r2SCAN gives MoCu3 (Fm-3m) a DOS within ~0.2 eV of E_F of 0.712 states/eV per atom and an average v_F of 2.825 10⁵ m/s.

WC predicts that LaRuSi3 (I4mm) has a DOS within ~0.2 eV of E_F of 0.371 states/eV per atom.